Relaxed structures from a DFT study of these cases:
- As on Ga's site with added H near the interface of Al2O3 on cation-terminated In0.5Ga0.5As(001)
- As on Ga's site near the interface of Al2O3 on cation-terminated In0.5Ga0.5As(001)

They can include metastable forms and reference structures, such as a clean host or a free molecule. Learned potentials proposed many of the starting structures, and made any amorphous part.

A periodic cell (Al58As49Ga27H3In28O98, charge +3), relaxed in r2SCAN:
263
Lattice="11.849 0 0 0 11.7451 0 0.4268 0.5867 31.418" pbc="T T T"
In 0.488 0.119 0.009
Ga 9.131 3.128 0.071
O 7.872 10.584 0.12
Ga 2.669 3.298 0.181
In 11.475 6.597 0.246
In 6.142 0.065 0.425
Ga 2.934 9.174 0.843
Ga 8.993 9.277 0.802
As 4.409 4.737 1.502
As 7.672 1.808 1.635
As 10.285 4.72 1.65
As 7.566 7.452 1.724
As 1.732 1.653 1.803
As 1.579 7.466 1.825
As 10.567 10.789 1.85
As 4.448 10.637 2.004
In 0.118 3.244 3.037
In 5.961 3.269 3.026
Ga 9.043 0.376 3.168
Ga 3.151 6.088 3.159
Ga 8.919 6.081 3.217
In 6.023 8.946 3.224
In 0.105 9.128 3.261
Ga 3.04 0.353 3.383
As 10.374 1.85 4.646
As 1.722 4.646 4.61
As 7.66 10.542 4.588
As 4.502 1.829 4.714
As 7.548 4.621 4.689
As 4.366 7.606 4.719
As 10.331 7.598 4.665
As 1.702 10.542 4.781
In 5.961 0.134 6.054
In 0.11 0.38 6.107
Ga 3.048 3.224 6.126
Ga 9.113 3.337 6.08
In 0.143 6.15 6.073
In 6.026 6.169 6.132
Ga 8.932 9.06 6.082
Ga 3.046 9.08 6.202
As 7.842 1.536 7.466
As 1.71 1.776 7.626
As 10.381 4.738 7.629
As 4.347 4.765 7.581
As 1.654 7.632 7.628
As 7.609 7.645 7.615
As 10.407 10.519 7.589
As 4.406 10.55 7.661
H 7.14 2.314 8.581
As 9.089 0.18 9.138
Ga 3.029 0.288 9.083
In 11.971 3.251 9.072
Ga 3.006 6.198 9.094
Ga 8.996 6.204 9.059
In 5.989 9.063 9.089
In 11.955 9.057 9.168
In 5.637 3.583 9.447
As 4.344 1.717 10.637
As 10.394 1.733 10.605
As 1.667 4.731 10.588
As 7.649 4.756 10.573
As 4.428 7.583 10.594
As 10.349 7.583 10.6
As 7.613 10.543 10.598
As 1.691 10.57 10.568
Ga 3.024 9.053 12.001
In 6.063 0.377 12.103
Ga 2.993 3.263 12.068
Ga 8.938 3.256 12.073
In 11.956 6.162 12.143
Ga 9.033 9.033 12.092
In 6.051 6.191 12.15
In 11.981 11.951 12.153
As 4.422 10.517 13.361
As 1.63 1.855 13.525
As 4.416 4.675 13.514
As 10.327 10.496 13.55
As 7.637 1.847 13.555
As 10.368 4.647 13.56
As 7.661 7.636 13.608
As 1.678 7.68 13.577
Ga 3.093 0.303 14.759
Ga 9.009 0.312 14.949
Ga 3.063 6.155 14.969
In 5.994 9.178 14.957
In 5.954 3.236 15.087
Ga 9.034 6.093 15.108
In 11.825 8.999 15.144
In 11.917 3.243 15.185
As 1.635 10.732 16.209
As 7.472 10.801 16.336
As 4.508 1.471 16.352
As 4.511 7.582 16.405
As 10.387 1.582 16.54
As 7.665 4.572 16.55
As 1.788 4.735 16.505
As 10.399 7.441 16.722
Ga 2.924 9.09 17.43
Ga 8.778 9.137 17.52
Ga 3.083 2.918 17.649
In 6.438 6.469 17.828
Ga 8.899 2.829 18.047
In 0.466 0.477 18.066
O 1.529 8.053 18.137
In 6.102 0.414 18.347
In 0.594 6.203 18.38
O 7.384 8.202 18.389
O 1.626 2.147 18.581
O 7.878 1.506 18.936
O 4.36 3.355 18.93
H 9.665 3.753 19.021
O 2.826 10.061 19.087
O 8.766 10.198 19.12
O 3.356 6.035 19.504
O 4.338 0.728 19.589
Al 1.367 9.019 19.597
O 5.753 10.291 19.668
O 0.756 4.626 19.787
Al 4.581 4.858 19.792
O 6.069 5.857 19.791
Al 7.246 9.326 19.779
O 11.509 9.345 19.819
O 11.695 11.77 19.974
Al 1.174 2.956 20.091
Al 10.214 10.662 20.143
Al 4.058 10.815 20.16
O 11.838 6.966 20.467
Al 4.404 2.262 20.591
Al 8.045 1.483 20.77
O 11.481 2.51 20.811
O 6.302 2.21 20.89
O 2.298 8.339 20.936
Al 3.12 6.828 21.003
O 9.606 0.498 21.121
O 2.633 2.936 21.087
O 7.219 8.226 21.195
Al 0.491 5.52 21.276
Al 11.032 8.349 21.333
O 4.781 4.034 21.368
Al 6.227 6.729 21.372
O 9.612 9.546 21.405
O 8.594 3.107 21.499
Al 11.448 0.869 21.667
O 3.224 10.624 21.797
Al 10.321 3.298 21.946
Al 6.738 3.696 21.911
O 7.371 11.926 21.92
O 2.158 5.672 22.001
O 4.578 6.934 21.982
O 4.336 1.193 22.166
O 10.988 4.917 22.242
O 1.284 0.931 22.388
Al 3.1 4.084 22.443
O 6.957 5.445 22.354
O 9.929 7.396 22.461
Al 8.526 8.558 22.498
O 0.37 9.064 22.508
Al 2.189 9.253 22.47
Al 6.012 1.084 22.621
Al 9.005 11.495 22.82
Al 2.903 12.103 22.826
O 10.887 11.445 23.042
O 11.042 2.302 23.232
O 6.545 2.697 23.357
Al 10.306 6.042 23.498
O 1.634 3.751 23.603
O 2.913 8.099 23.631
O 4.194 4.747 23.696
O 8.582 9.965 23.673
Al 1.086 2.062 23.797
Al 3.838 6.557 23.807
O 7.635 7.687 23.827
Al 11.839 10.225 23.816
O 8.855 1.176 23.954
Al 7.298 5.989 24.046
O 1.827 10.337 24.062
O 8.979 5.175 24.235
O 6.191 0.463 24.382
O 2.833 1.291 24.358
O 11.792 6.367 24.433
Al 7.349 1.785 24.614
Al 1.217 5.112 24.728
O 5.321 6.799 24.729
Al 10.345 1.667 24.889
Al 8.206 8.934 25.097
Al 2.439 8.984 25.096
O 12.123 1.454 25.233
Al 5.074 4.641 25.239
O 6.833 4.774 25.249
O 11.054 9.548 25.233
O 2.669 5.938 25.254
O 6.388 9.538 25.395
O 9.504 7.555 25.543
Al 8.569 4.133 25.7
Al 11.441 7.769 25.698
O 10.265 3.345 25.77
Al 3.725 1.456 25.881
Al 5.431 8.15 25.886
Al 6.102 11.216 25.851
O 4.661 3.017 25.97
O 7.853 2.516 26.088
O 1.282 8.313 26.214
O 3.766 8.751 26.215
O 1.068 4.303 26.309
O 9.781 12.233 26.268
O 4.6 11.797 26.55
O 8.625 9.685 26.702
Al 10.317 10.495 26.692
Al 0.769 1.044 26.838
O 4.57 5.35 26.909
Al 2.655 5.1 27.016
Al 9.409 6.637 27.044
O 11.172 6.562 27.042
O 2.424 1.484 27.124
Al 11.447 3.66 27.074
O 6.601 7.466 27.086
O 12.124 11.169 27.057
O 6.971 12.037 27.207
O 8.768 5.021 27.251
Al 8.487 1.252 27.353
Al 2.633 8.089 27.591
Al 4.894 3.657 27.735
O 11.591 2.072 27.878
O 1.957 6.445 27.986
Al 7.666 8.814 28.035
Al 5.63 6.321 28.121
O 3.135 3.805 28.216
O 10.851 9.44 28.211
Al 5.433 12.104 28.34
Al 12.143 6.2 28.429
O 4.198 7.558 28.413
O 4.946 2.09 28.479
O 6.312 4.6 28.48
O 8.896 7.439 28.466
O 6.109 9.705 28.471
O 8.88 2.639 28.554
Al 12.235 10.412 28.611
Al 3.114 1.949 28.745
Al 8.058 4.195 28.703
O 11.766 4.494 28.68
O 1.982 9.517 28.692
O 9.244 12.019 28.809
Al 10.534 1.431 29.198
O 3.733 11.901 29.153
Al 10.025 8.454 29.449
Al 5.222 8.558 29.433
O 8.471 9.468 29.543
O 11.466 7.168 29.673
O 11.757 11.778 29.709
O 6.207 7.099 29.751
Al 3.046 10.466 29.753
Al 8.072 11.126 29.761
O 6.531 12.026 29.825
O 1.77 2.146 29.94
Al 0.655 3.534 29.994
O 8.357 4.729 30.431
O 10.919 2.672 30.576
O 4.205 9.379 30.592
H 4.197 3.293 30.675
O 1.488 4.645 31.078
O 10.492 8.791 31.185
O 2.156 10.775 31.249
In 6.985 6.19 31.402

A periodic cell (Al58As49Ga27H3In28O98, charge +3), relaxed in r2SCAN:
263
Lattice="11.849 0 0 0 11.7451 0 0.4268 0.5867 31.418" pbc="T T T"
In 0.487 0.087 0.02
Ga 9.117 3.076 0.048
O 7.916 10.581 0.113
Ga 2.658 3.262 0.195
In 11.478 6.546 0.243
In 6.174 0.043 0.425
Ga 2.938 9.132 0.827
Ga 9.004 9.244 0.804
As 4.418 4.681 1.494
As 10.302 4.617 1.594
As 7.685 1.776 1.653
As 7.573 7.404 1.702
As 1.735 1.61 1.816
As 1.604 7.406 1.792
As 10.58 10.746 1.865
As 4.482 10.583 1.958
In 0.083 3.157 3.086
In 5.951 3.219 3.055
Ga 8.907 5.924 3.131
Ga 9.052 0.324 3.197
Ga 3.16 6.028 3.153
In 6.044 8.909 3.223
In 0.136 9.061 3.243
Ga 3.111 0.302 3.351
As 10.352 7.393 4.478
As 1.742 4.569 4.592
As 7.678 10.48 4.595
As 4.528 1.752 4.736
As 10.328 1.803 4.711
As 7.552 4.566 4.688
As 4.388 7.55 4.696
As 1.782 10.488 4.699
Ga 8.982 8.811 5.88
In 0.155 0.278 6.022
In 0.158 6.077 6.046
In 6.11 0.171 6.145
In 6.011 6.096 6.146
Ga 3.064 3.163 6.15
Ga 8.991 3.223 6.197
Ga 3.084 9.033 6.182
As 10.666 10.053 7.108
As 1.652 1.724 7.62
As 4.404 4.646 7.617
As 10.356 4.725 7.597
As 1.732 7.518 7.593
As 7.614 7.619 7.572
As 4.409 10.564 7.614
As 7.573 1.779 7.721
H 9.678 10.848 7.944
In 6.047 9.132 9.05
Ga 3.03 0.273 9.085
In 11.923 3.24 9.076
Ga 3.087 6.112 9.083
Ga 8.994 6.189 9.062
In 0.138 8.951 9.064
In 5.963 3.254 9.177
As 8.991 0.48 9.312
As 7.61 4.769 10.538
As 4.415 7.651 10.517
As 1.6 10.574 10.501
As 4.34 1.772 10.574
As 1.641 4.736 10.564
As 10.301 7.647 10.579
As 7.526 10.696 10.629
As 10.287 1.962 10.754
Ga 2.989 3.262 12.027
In 6.041 6.238 12.032
Ga 2.964 9.075 11.95
In 11.911 0.278 12.073
In 5.953 0.426 12.145
In 11.918 6.19 12.1
Ga 8.943 9.135 12.051
Ga 8.897 3.438 12.177
As 4.457 4.696 13.411
As 4.325 10.536 13.357
As 1.599 1.852 13.494
As 7.597 1.9 13.548
As 1.638 7.699 13.546
As 10.274 10.576 13.501
As 10.325 4.788 13.638
As 7.584 7.693 13.551
Ga 2.995 12.01 14.79
Ga 3.136 6.181 14.853
In 5.912 9.198 14.94
Ga 8.965 0.364 14.962
In 11.787 3.169 15.136
In 5.939 3.283 15.079
Ga 8.981 6.256 15.134
In 11.712 9.013 15.082
As 1.983 4.473 16.211
As 1.547 10.67 16.221
As 4.562 1.399 16.286
As 7.393 10.838 16.312
As 4.435 7.604 16.421
As 7.65 4.621 16.538
As 10.372 1.542 16.61
As 10.336 7.543 16.733
Ga 2.838 9.095 17.547
Ga 8.73 9.203 17.528
Ga 3.166 2.738 17.664
In 6.431 6.523 17.802
Ga 8.887 2.868 18.052
In 0.544 0.382 18.154
O 1.48 7.895 18.195
In 1.614 5.832 18.271
In 6.12 0.417 18.385
O 7.346 8.254 18.413
O 1.631 2.151 18.6
O 4.347 3.4 18.931
O 7.865 1.546 18.955
H 9.621 3.799 19.041
O 2.954 10.124 19.013
O 8.706 10.262 19.142
O 3.353 6.055 19.537
O 4.341 0.795 19.589
Al 0.928 8.463 19.748
O 5.779 10.377 19.719
O 0.788 4.688 19.802
Al 4.625 4.871 19.811
O 6.049 5.923 19.789
O 11.269 9.316 19.827
Al 7.225 9.373 19.806
O 11.676 11.756 20.034
Al 1.175 2.982 20.105
Al 4.051 10.857 20.141
Al 10.137 10.733 20.163
Al 4.41 2.295 20.621
O 11.905 7.144 20.665
Al 8.033 1.527 20.787
O 11.477 2.56 20.806
O 6.3 2.262 20.91
O 2.304 8.387 20.886
O 9.596 0.575 21.133
O 2.635 2.97 21.093
Al 3.135 6.892 21.072
O 7.195 8.273 21.224
Al 0.475 5.592 21.282
O 4.772 4.077 21.383
Al 6.237 6.759 21.382
O 8.582 3.156 21.52
Al 10.892 8.471 21.463
O 9.505 9.712 21.522
Al 11.431 0.913 21.689
O 3.228 10.67 21.794
Al 10.312 3.346 21.944
Al 6.763 3.724 21.947
O 7.358 11.955 21.92
O 2.16 5.701 21.994
O 4.595 6.96 21.994
O 4.33 1.237 22.18
O 10.944 4.99 22.206
O 1.276 0.971 22.39
O 6.951 5.479 22.372
Al 2.169 9.317 22.423
Al 3.085 4.114 22.454
O 9.835 7.472 22.5
O 0.34 9.178 22.495
Al 6.004 1.104 22.637
Al 8.423 8.636 22.568
Al 8.991 11.493 22.82
Al 2.895 12.135 22.827
O 10.869 11.508 23.086
O 11.037 2.349 23.224
O 6.53 2.72 23.381
Al 10.26 6.091 23.503
O 1.61 3.791 23.596
O 2.875 8.117 23.583
O 4.175 4.765 23.715
Al 1.082 2.095 23.804
O 8.521 10.017 23.756
O 8.838 1.204 23.938
Al 3.812 6.577 23.857
O 7.589 7.723 23.875
Al 11.845 10.302 23.852
Al 7.246 6.026 24.082
O 1.833 10.376 24.06
O 8.95 5.209 24.244
O 6.177 0.475 24.385
O 2.821 1.323 24.36
O 11.764 6.4 24.411
Al 7.341 1.791 24.625
Al 1.185 5.145 24.73
O 5.315 6.828 24.732
Al 10.332 1.668 24.872
Al 2.423 8.997 25.066
O 12.114 1.456 25.222
Al 5.068 4.59 25.238
O 2.637 5.977 25.25
Al 8.18 8.953 25.154
O 11.04 9.571 25.231
O 6.816 4.777 25.256
O 6.371 9.551 25.431
O 9.493 7.573 25.556
Al 8.561 4.14 25.696
Al 11.423 7.794 25.703
O 10.259 3.352 25.755
Al 3.712 1.442 25.889
Al 5.42 8.162 25.912
Al 6.09 11.228 25.855
O 4.662 2.987 25.971
O 7.846 2.526 26.092
O 9.766 0.492 26.249
O 1.269 8.327 26.192
O 3.746 8.759 26.184
O 1.057 4.309 26.297
O 4.585 11.787 26.554
O 8.619 9.691 26.742
Al 10.301 10.506 26.707
Al 0.759 1.04 26.83
O 4.554 5.329 26.884
Al 2.646 5.095 27.016
Al 9.406 6.633 27.048
O 11.171 6.558 27.028
O 2.413 1.472 27.127
Al 11.436 3.655 27.068
O 6.618 7.451 27.073
O 12.107 11.169 27.053
O 6.96 12.048 27.202
O 8.764 5.016 27.251
Al 8.483 1.252 27.351
Al 2.624 8.09 27.563
Al 4.881 3.642 27.736
O 11.578 2.063 27.862
O 1.95 6.448 27.972
Al 5.633 6.302 28.096
Al 7.671 8.796 28.062
O 3.124 3.795 28.207
O 10.856 9.419 28.205
Al 12.139 6.188 28.42
O 4.206 7.552 28.353
Al 5.437 12.1 28.353
O 4.936 2.08 28.486
O 6.302 4.584 28.455
O 8.899 7.424 28.477
O 6.115 9.681 28.474
O 8.861 2.622 28.55
Al 0.388 10.396 28.602
Al 8.046 4.177 28.696
O 11.767 4.481 28.671
O 1.985 9.511 28.667
Al 3.106 1.932 28.753
O 9.26 11.994 28.781
Al 10.553 1.395 29.193
O 3.738 11.886 29.157
Al 5.215 8.53 29.415
Al 10.038 8.436 29.458
O 8.483 9.451 29.559
O 6.189 7.067 29.731
O 11.467 7.148 29.667
Al 3.045 10.448 29.745
O 11.765 11.755 29.702
Al 8.097 11.114 29.761
O 6.554 12.011 29.818
O 1.755 2.12 29.93
Al 0.647 3.512 29.991
O 8.339 4.696 30.422
O 10.915 2.635 30.554
O 4.191 9.341 30.566
H 4.168 3.246 30.672
O 1.486 4.619 31.07
O 10.514 8.766 31.188
O 2.154 10.741 31.24
In 6.972 6.161 31.39

A periodic cell (Al58As49Ga27H3In28O98, charge +3), relaxed in r2SCAN:
263
Lattice="11.849 0 0 0 11.7451 0 0.4268 0.5867 31.418" pbc="T T T"
In 0.474 0.138 0.017
Ga 9.106 3.148 0.068
O 7.835 10.601 0.142
Ga 2.662 3.325 0.199
In 11.451 6.636 0.261
In 6.091 0.074 0.441
Ga 2.904 9.183 0.845
Ga 8.96 9.289 0.813
As 4.383 4.769 1.491
As 7.642 1.82 1.609
As 10.264 4.74 1.64
As 7.544 7.465 1.73
As 1.73 1.661 1.809
As 10.551 10.794 1.835
As 1.543 7.505 1.863
As 4.398 10.64 2.032
In 0.096 3.249 3.031
In 5.947 3.292 3.007
Ga 9.013 0.371 3.14
Ga 3.117 6.098 3.171
Ga 8.899 6.089 3.227
In 5.997 8.957 3.243
In 0.095 9.202 3.323
Ga 2.985 0.355 3.442
As 10.29 1.887 4.573
As 1.732 4.616 4.607
As 7.663 10.523 4.574
As 4.542 1.806 4.678
As 7.514 4.641 4.668
As 4.32 7.628 4.722
As 10.33 7.597 4.654
As 1.606 10.642 4.911
In 6.055 0.182 6.08
Ga 3.147 3.227 6.103
Ga 9 3.27 6.109
In 0.147 6.133 6.058
In 5.971 6.153 6.139
Ga 8.911 9.021 6.086
Ga 3.004 9.107 6.239
In 11.739 0.59 6.344
As 1.901 1.744 7.616
As 7.647 1.709 7.592
H 10.732 1.725 7.573
As 4.443 4.66 7.635
As 10.365 4.71 7.557
As 1.681 7.564 7.633
As 7.62 7.572 7.608
As 4.477 10.518 7.622
As 10.334 10.459 7.609
In 11.887 3.061 8.917
Ga 3.15 0.244 9.096
As 8.998 0.222 9.106
In 6.025 3.184 9.126
Ga 3.024 6.07 9.099
Ga 9.028 6.137 9.071
In 6.006 9.006 9.073
In 11.945 9.003 9.144
As 1.611 4.589 10.501
As 7.671 4.669 10.514
As 4.418 7.528 10.546
As 1.715 10.519 10.51
As 4.446 1.719 10.59
As 10.381 1.679 10.607
As 10.366 7.532 10.606
As 7.606 10.51 10.577
Ga 3.016 3.201 11.988
In 6.085 6.122 12.023
Ga 3.014 8.99 11.966
In 6.057 0.323 12.097
Ga 8.958 3.241 12.061
In 11.997 6.066 12.096
Ga 9.017 9.004 12.064
In 11.993 11.887 12.097
As 4.407 10.45 13.337
As 4.488 4.601 13.403
As 1.658 1.777 13.48
As 7.668 1.793 13.529
As 1.68 7.613 13.55
As 7.624 7.587 13.54
As 10.329 10.457 13.51
As 10.367 4.626 13.562
Ga 3.183 6.106 14.842
Ga 3.061 11.931 14.766
In 5.967 9.11 14.94
Ga 9.023 12.013 14.949
In 5.984 3.187 15.048
In 11.828 3.074 15.122
Ga 9.032 6.128 15.09
In 11.753 8.908 15.105
As 2.007 4.413 16.2
As 1.593 10.602 16.201
As 4.593 1.334 16.292
As 7.449 10.754 16.3
As 4.474 7.527 16.42
As 7.685 4.534 16.516
As 10.414 1.454 16.605
As 10.376 7.405 16.729
Ga 2.883 9.043 17.541
Ga 8.782 9.114 17.509
Ga 3.191 2.694 17.655
In 6.479 6.449 17.787
Ga 8.921 2.797 18.029
In 0.594 12.068 18.147
In 1.626 5.793 18.247
O 1.505 7.859 18.187
In 6.146 0.366 18.365
O 7.385 8.187 18.4
O 1.658 2.107 18.599
O 7.876 1.503 18.947
O 4.361 3.37 18.926
H 9.665 3.726 19.014
O 3.01 10.091 18.992
O 8.739 10.207 19.113
O 3.363 6.029 19.523
O 4.374 0.766 19.593
Al 0.932 8.422 19.734
O 5.815 10.342 19.703
O 0.804 4.659 19.79
Al 4.633 4.844 19.801
O 6.064 5.888 19.778
Al 7.257 9.328 19.777
O 11.286 9.291 19.813
O 11.691 11.73 20.025
Al 1.193 2.952 20.096
Al 10.149 10.707 20.148
Al 4.084 10.829 20.135
Al 4.427 2.272 20.618
O 11.908 7.118 20.66
Al 8.04 1.513 20.778
O 11.493 2.538 20.804
O 6.313 2.254 20.905
O 2.307 8.37 20.872
O 9.604 0.555 21.117
O 2.648 2.951 21.092
Al 3.146 6.876 21.051
O 7.212 8.247 21.208
Al 0.491 5.566 21.269
O 4.78 4.063 21.38
Al 6.246 6.742 21.365
O 8.596 3.144 21.507
Al 10.902 8.452 21.457
O 9.518 9.687 21.505
Al 11.444 0.888 21.67
O 3.24 10.659 21.782
Al 10.325 3.328 21.935
Al 6.776 3.715 21.937
O 7.37 11.956 21.93
O 2.173 5.69 21.981
O 4.604 6.957 21.976
O 4.343 1.223 22.186
O 10.958 4.974 22.197
O 1.282 0.96 22.39
O 6.964 5.471 22.364
Al 2.175 9.309 22.405
Al 3.098 4.103 22.45
O 9.842 7.459 22.499
O 0.346 9.163 22.492
Al 6.016 1.103 22.646
Al 8.432 8.628 22.559
Al 9 11.499 22.819
Al 2.902 12.123 22.829
O 10.876 11.499 23.069
O 11.043 2.352 23.23
O 6.548 2.721 23.377
Al 10.276 6.075 23.488
O 1.617 3.79 23.594
O 2.88 8.119 23.574
O 4.181 4.772 23.707
O 8.529 10.015 23.741
Al 1.081 2.093 23.799
Al 3.81 6.579 23.838
Al 11.853 10.3 23.84
O 8.852 1.203 23.949
O 7.583 7.728 23.87
O 1.843 10.381 24.043
Al 7.269 6.024 24.066
O 8.96 5.213 24.24
O 6.189 0.486 24.397
O 2.824 1.328 24.358
O 11.764 6.399 24.414
Al 7.355 1.801 24.628
Al 1.19 5.144 24.727
O 5.3 6.829 24.736
Al 10.336 1.694 24.886
Al 2.427 9.001 25.056
Al 8.176 8.967 25.146
O 12.114 1.474 25.228
Al 5.065 4.644 25.246
O 2.639 5.981 25.244
O 11.043 9.588 25.228
O 6.819 4.8 25.258
O 6.365 9.57 25.427
O 9.486 7.596 25.558
Al 8.561 4.161 25.705
Al 11.419 7.807 25.696
O 10.259 3.378 25.765
Al 3.708 1.478 25.889
Al 5.415 8.175 25.899
Al 6.088 11.247 25.87
O 4.651 3.033 25.977
O 7.848 2.545 26.096
O 1.267 8.344 26.182
O 3.744 8.773 26.183
O 9.765 0.52 26.275
O 1.054 4.332 26.304
O 4.582 11.822 26.56
O 8.61 9.72 26.732
Al 10.301 10.528 26.699
Al 0.751 1.074 26.841
O 4.548 5.371 26.9
Al 2.638 5.128 27.019
O 11.163 6.594 27.04
O 2.407 1.512 27.128
Al 11.432 3.692 27.08
Al 9.397 6.67 27.055
O 6.6 7.486 27.083
O 12.109 11.198 27.053
O 6.954 12.074 27.22
O 8.758 5.052 27.254
Al 8.474 1.283 27.368
Al 2.616 8.125 27.568
Al 4.874 3.681 27.742
O 11.571 2.101 27.873
O 1.941 6.482 27.972
Al 5.618 6.344 28.113
Al 7.652 8.84 28.058
O 3.116 3.834 28.217
O 10.84 9.467 28.211
Al 12.132 6.235 28.433
O 4.188 7.591 28.38
Al 5.415 12.134 28.354
O 4.924 2.117 28.49
O 6.295 4.625 28.469
O 8.885 7.466 28.479
O 6.092 9.723 28.477
O 8.864 2.673 28.555
Al 12.224 10.44 28.609
Al 8.041 4.224 28.704
O 11.762 4.526 28.681
O 1.972 9.545 28.673
Al 3.093 1.974 28.755
O 9.228 12.052 28.826
Al 10.529 1.455 29.206
O 3.715 11.925 29.161
Al 5.199 8.576 29.431
Al 10.016 8.486 29.457
O 8.46 9.501 29.554
O 6.182 7.117 29.744
O 11.465 7.207 29.678
O 11.749 11.806 29.703
Al 3.028 10.485 29.752
Al 8.057 11.158 29.782
O 6.508 12.044 29.835
O 1.746 2.168 29.938
Al 0.642 3.563 30.004
O 8.337 4.76 30.427
O 10.904 2.701 30.573
O 4.178 9.388 30.59
H 4.171 3.299 30.68
O 1.481 4.667 31.087
O 10.467 8.812 31.191
O 2.128 10.782 31.242
In 6.967 6.217 31.402
